Simulation summary

| Crystal | Symmetry | Theory | Result |
|---|---|---|---|
| Sr₂HfRuO₆ | I4/m, no. 87 | r2SCAN+rVV10 | electronic DOS in a window of about ±0.2 eV centered on the Fermi energy 0.285 states/eV per atom; spin polarisation near the Fermi level -100 %; max. atomic spin moment ms 1.479 μ_B |
| hcp Ta | P6₃/mmc, no. 194 | GGA-PBE | electronic DOS in a window of about ±0.2 eV centered on the Fermi energy 1.245 states/eV per atom |